Calculated properties

## TaCrTe₄ (space group P2/m)
rev-vdW-DF2 results
magnetic moment: 0.4 μB per atom